Simulation summary

[DFT-r2SCAN] Sc5Tl6 [Immm]: mean Sc Bader volume = 13.5 Å^3, mean Tl Bader volume = 33.4 Å^3
[r2SCAN+U] Sr3PuO6 [R-3]: mean Sr Bader volume = 17.9 Å^3, mean Pu Bader volume = 14.1 Å^3, mean O Bader volume = 17.5 Å^3
[DFT-r2SCAN] CaHfNi2 [P4/mmm]: mean Ca Bader volume = 14.3 Å^3, mean Hf Bader volume = 14.2 Å^3, mean Ni Bader volume = 21.5 Å^3
[r2SCAN+rVV10] RhNb5Te12 [C2/m]: mean Rh Bader volume = 17.6 Å^3, mean Nb Bader volume = 15.4 Å^3, mean Te Bader volume = 33.0 Å^3
[DFT-r2SCAN] Ca2ScIrO6 [P21/c]: mean Ca Bader volume = 11.5 Å^3, mean Sc Bader volume = 8.1 Å^3, mean Ir Bader volume = 11.1 Å^3, mean O Bader volume = 12.8 Å^3
[r2SCAN+U] LiPuO2 [P21/c]: mean Li Bader volume = 3.4 Å^3, mean Pu Bader volume = 19.6 Å^3, mean O Bader volume = 17.4 Å^3
[r2SCAN+rVV10] Sr2AgBi2 [C2/m]: mean Sr Bader volume = 21.7 Å^3, mean Ag Bader volume = 26.8 Å^3, mean Bi Bader volume = 44.9 Å^3
[DFT-r2SCAN] Rb5ScO4 [Pmmn]: mean Rb Bader volume = 26.9 Å^3, mean Sc Bader volume = 10.7 Å^3, mean O Bader volume = 21.3 Å^3
[DFT-r2SCAN] V3Fe5 [Im-3m]: mean V Bader volume = 10.4 Å^3, mean Fe Bader volume = 13.3 Å^3
[DFT-r2SCAN] Hf3Au4Si2 [P-62m]: mean Hf Bader volume = 14.1 Å^3, mean Au Bader volume = 21.1 Å^3, mean Si Bader volume = 16.4 Å^3
[DFT-r2SCAN] tungsten digermanide [I4/mmm]: mean W Bader volume = 15.8 Å^3, mean Ge Bader volume = 14.7 Å^3
[DFT-r2SCAN] Ba2Mg6Sn3 [P-62m]: mean Ba Bader volume = 30.5 Å^3, mean Mg Bader volume = 12.4 Å^3, mean Sn Bader volume = 59.1 Å^3
[DFT-r2SCAN] Co5Pt2 [C2/m]: mean Co Bader volume = 10.4 Å^3, mean Pt Bader volume = 17.0 Å^3
[r2SCAN+rVV10] C12H11N3O3 [P-1]: mean C Bader volume = 9.5 Å^3, mean H Bader volume = 6.0 Å^3, mean O Bader volume = 16.6 Å^3, mean N Bader volume = 11.1 Å^3
[DFT-r2SCAN] Mg17PtAl11 [Cm]: mean Mg Bader volume = 7.9 Å^3, mean Pt Bader volume = 47.5 Å^3, mean Al Bader volume = 34.4 Å^3
[DFT-r2SCAN] RbCuO [I4/mmm]: mean Rb Bader volume = 27.5 Å^3, mean Cu Bader volume = 21.8 Å^3, mean O Bader volume = 15.4 Å^3